Calculated properties

formula & system & functional & remark & Ga 2p3/2 relative binding energy (substrate line set to zero) [eV] \\
\hline
clean (110)-oriented GaAs surface & surface Ga atom (bonded to 3 As, and to O of the adsorbate; 0.5 Å below the adsorbate-free surface's top heavy atom) beside reacted H2O2 (split into H2O (on Ga) and O (on As and Ga)), coverage 0.74 × 10¹⁴ cm⁻² & PBEsol ΔSCF on r²SCAN+rVV10 geometries & its lab check passed, but had no case like this; other products may be lower & 0.09 \\
a-InGaZnO$_{4}$ (6.9 OH/nm²) & surface Ga atom (bonded to 3 O, and to N of the adsorbate; 0.9 Å below the adsorbate-free surface's top heavy atom) beside reacted Hf(NEtMe)4 (turned into C12H33HfN4 (with H from the slab, on Ga and O)), coverage 0.43 × 10¹⁴ cm⁻² & PBEsol ΔSCF on r²SCAN+rVV10 geometries & its lab check passed, but had no case like this; one small patch, and a learned potential made the glass; the surface is metastable, as it has a lower form; other products may be lower & 0.20 \\